## Co₄HfZrSi₄ (C2/m, #12)
WC results
D(E) averaged from about 0.2 eV below to about 0.2 eV above E_F: 0.532 states/eV per atom

## YCl₃ (C2/m, #12), two-dimensional crystal, layer count 1
r2SCAN+D3(BJ) results
hole eff. mass (directional harmonic avg.): 2.945 m₀

## modified-fluorite RuO₂ (110) surface, film thickness 6.8 Å
r²SCAN results
remark: doubtful: it includes the strain energy of another functional's geometry
surface energy σ: 1.91 J/m^2

## Cd₃Se₂Te (101̄0) surface (P6₃mc, #186), film thickness 7.6 Å
PBEsol results
surface energy σ: 0.25 J/m^2

## TiW₇ (P2/m, #10), neutral tungsten vacancy (site 3 of 4), cell size N_atoms = 32
r²SCAN results
D(E) averaged from about 0.4 eV below to about 0.4 eV above E_F: 0.616 states/eV per atom

## NaGaSe₂ (101) surface (I4/mcm, #140), film thickness 7.4 Å
PBE+D3(BJ) results
remark: doubtful: it includes the strain energy of another functional's geometry
surface energy σ: 0.62 J/m^2

## Li2TaSbO6 (R-3), (11-20) surface, 5.2 Å film
PBEsol results
mean nearest-neighbour (NN) spacing: 1.910 Å
film thickness (nucleus to nucleus): 4.742 Å
min. internuclear distance: 1.794 Å

## ordered Hf₀.₅Ti₀.₅Si (110) surface (P2₁/m, #11), film thickness 12.0 Å
PW91 results
vacuum work function: 3.09 eV

## KO₃Cl (100) surface (Pnma, #62), film thickness 13.8 Å
r²SCAN results
remark: doubtful: it includes the strain energy of another functional's geometry
surface energy σ: 0.12 J/m^2

## γ-HMnO₂ (P2₁/c, #14), neutral hydrogen vacancy, 32-atom simulation cell, with respect to the elemental phases
r2SCAN+rVV10 results
remark: doubtful: it includes the strain energy of another functional's geometry
defect formation energy: 1.58 eV

## KAg₂AsO₄ (100) surface (I4̄2m, #121), film thickness 14.7 Å
r2SCAN+D4 results
ionization energy: 5.45 eV

## TaNb₂AsP₂ (Cm, #8)
PBEsol results
calculated energy of the lowest unoccupied state relative to the highest occupied state: 0.000 eV